First-principles data

Compound & Symmetry & Case & Functional & Remark & Result \\
\hline
CoSnCl5F & P1, triclinic & under 0.5 GPa & HISS & - & magnetic moment per atom 0.38 μB/atom \\
Ga3AlN3Sb & R3m & - & PET-OMat-S (machine-learned potential) & doubtful: the cell is unstable against strain in DFT & bulk modulus 89 GPa \\
Cd3PI3 & Pm, monoclinic & - & LDA & - & formation energy -0.59 eV/atom \\
Ba2CrSbO6 & Fm-3m & - & r²SCAN & - & atomic volume 13.1 Å³/atom \\
NaKTe (sodium potassium telluride) & F-43m, cubic & - & AM05 & - & formation energy -0.97 eV/atom \\
Sn3Si4C3 & Cm, monoclinic & - & HSE06 & - & formation energy 0.41 eV/atom \\
titanium monosulfide & P6_3/mmc, hexagonal & - & r²SCAN & - & softest optical mode frequency at q = 0 (negative if unstable) 244.5 1/cm \\
CsK2Ac3Te6 & C2/m & - & r²SCAN & - & static dielectric constant 11.3 \\
tantalum pentoxide & Cmmm, orthorhombic & +4.5% shear, axes [001] and [100] & CHGNet 0.3.0 (machine-learned potential) & - & E(ε) − E(0) 4.116 meV atom⁻¹; shear stress 2.056 GPa \\
KAgH3 & I4/mmm & - & BEEF-vdW & without LO-TO splitting & highest optical phonon frequency at Γ 1502 1/cm \\
AgLiTe (silver lithium telluride) & Pnma, orthorhombic & - & HISS & - & calculated Eg^dir 1.945 eV \\
HfSi2GeO8 & Cmm2, orthorhombic & - & SevenNet-l3i5 (machine-learned potential) & - & formation energy -2.47 eV/atom \\
RbAg2Cl3 & Immm & - & SCAN0 & - & calculated Eg^dir 4.638 eV \\
SrMgAgAl2 intermetallic & Imm2, orthorhombic & - & MS0 & - & density of states within about 0.2 eV of the Fermi energy 0.455 states/eV per atom \\
HfVPtS6 (hafnium vanadium platinum sulfide) & P3m1, trigonal & - & rVV10 & - & atomic volume 20.1 Å³/atom \\
La4S2TeSeH4 & C2/m, monoclinic & - & HSE06 & - & calculated Eg^dir 2.878 eV \\
Ca8LiPd3 intermetallic & P422, tetragonal & - & HSE06 & - & atomic volume 29.8 Å³/atom \\
Sc2ZrPd3 intermetallic & Immm, orthorhombic & - & r²SCAN & - & atomic volume 18.8 Å³/atom \\
MgCrCl6 & R-3 & - & MS-PBEl & - & magnetic moment per atom 0.25 μB/atom \\
LuTaSe4 (lutetium tantalum selenide) & P2/c, monoclinic & [010] axis strained uniaxially by -1% & r²SCAN & - & atomic volume 24.4 Å³/atom \\
Ta2NbPt intermetallic & P4/mmm, tetragonal & - & r²SCAN & - & calculated E_gap 0.00 eV \\
Ag3Co intermetallic & I4/mmm, tetragonal & - & r²SCAN & not the ground state & D_calc 9.931 g/cc; average distance from each atom to its closest neighbor 2.799 angstrom; cell length a 3.958 angstrom; lattice parameter c 8.166 angstrom; ⟨d⟩ from the Co site to its 12 NNs 2.828 angstrom \\
Zn9Al2Ga & P-1 & - & r²SCAN & - & formation energy 0.05 eV/atom \\
InAl3P2SbAs & Amm2, orthorhombic & under 3 GPa & HSE06 & - & calculated Eg^dir 0.773 eV \\